Calculated properties

wurtzite AlN [P63mc], -3% biaxial strain in the (11-20) plane; GGA-PBE; wavenumber of the lowest-lying optical phonon at the Brillouin zone centre (negative if imaginary): 236.5 1/cm; average ε∞: 4.486; direction-averaged n(0): 2.118; vs observed: unstrained AlN (P63mc): electronic permittivity = 4.6, refractive index = 2.2
Ta6WGe7 [C2/m]; DFT-LDA; ΔHf: 0.04 eV atom⁻¹